isolated N⁰–Tl⁰ atom pair, lowest electronic state found, relative to the separated-atom limit
functional: scalar-relativistic ωB97M-V
remark: not checked against measurements; lacks spin-orbit coupling, which matters here
pair potential V(r) at r = 1.4 Å: 8.115 eV
pair potential V(r) at r = 1.5 Å: 4.423 eV
pair potential V(r) at r = 1.6 Å: 2.252 eV
pair potential V(r) at r = 1.8 Å: -0.292 eV
pair potential V(r) at r = 2 Å: -1.224 eV

cassiterite (stannic oxide), nitrogen atom occupying an oxygen lattice site (N_O)
functional: DD-RSH-CAM
remark: this method missed its lab check on levels
emission FWHM at 300 K for hole capture in charge state -1: 0.65 eV

ligand exchange between MoCl4 and SiH3N(CH3)2 to give Mo(N(CH3)2)Cl3 and SiH3Cl in the gas phase
functional: r²SCAN-D4//ωB97X-D3(BJ)
remark: not checked against measurements
ΔHr(T = 298 K): -29.1 kJ mol⁻¹

amorphous Al2O3 with 7.2 OH/nm², reaction [C2H5O]* + Ru(EtCp)2 → EtCp* + [C2H5O]Ru(EtCp) (Ru(EtCp)2 = bis(ethylcyclopentadienyl)ruthenium) at a full inhibitor layer of ethanol (bound by EtOH + OH* → C2H5O* + H2O; 5.4 per nm²), 1.11 nm² periodic slab, gas held at 10 Pa
functional: transition-state theory on r²SCAN+rVV10
remark: not checked against measurements; from a constrained structure, not a true saddle; one patch of a glass that a learned potential made; the final products' energy is unknown; the slab has a lower form; with estimated vibrations
log10 of the net turnover frequency in s⁻¹ at 150 °C, neglecting competing reactions: -52.6
log10 of the net turnover frequency in s⁻¹ at 250 °C, neglecting competing reactions: -43.0
log10 of the net turnover frequency in s⁻¹ at 350 °C, neglecting competing reactions: -36.5